DFT results

At the PBEsol level, a neutral W vacancy (V(W)) in O3W (Pm-3m, #221) (supercell of 32 atoms) shows an average outward breathing displacement of the defect's nearest neighbours of 0.021 Å and a largest displacement of a host atom of 0.021 Å.

At the PBE+D3(BJ) level, CdCl2-type Br2Cd shows a largest normal-mode wavenumber at the simulation cell's Brillouin-zone center of 158.6 cm-1.

At the PET-MAD-S 1.6 (machine-learned potential) level, ordered ThAs0.75P0.25 (Im-3m, #229) (remark: doubtful: the cell and its end members may not have kept one structure) shows a ΔE_mix vs. Pm-3m ThP and Pm-3m ThAs of 1.503 meV per atom.

At the r²SCAN level, Li8O16SSe3 (P1, #1) shows an average distance between Se and its 4 nearest neighbours of 1.643 Å.

At the r²SCAN+rVV10 level, Sb on the Se site (Sb(Se)) in ordered PbSe0.5Te0.5 (P-1, #2) (1 of 8 replaced) (remark: doubtful: it includes the strain energy of another functional's geometry) shows a substitutional energy of 1.85 eV.

According to PBE, a neutral N vacancy (V(N)) (site 3 of 5) in AlInN5Sc3 (Cm, #8) (30 atoms per supercell, pure elements as reference) has an E_form of 2.66 eV.

According to r²SCAN+rVV10, a (10-10)-oriented NiAs-type CrSb surface (P6_3/mmc, #194) (film 3.4 angstroms in thickness) (remark: doubtful: it includes the strain energy of another functional's geometry) has a γ_surf of 1.14 J/m2.

At the PBEsol level, ordered Sn0.125Si0.375Ge0.5 (R3m, #160) shows a near-Fermi-level density of states (DOS, window half-width ≈ 0.4 eV) of 0.082 states/eV per atom.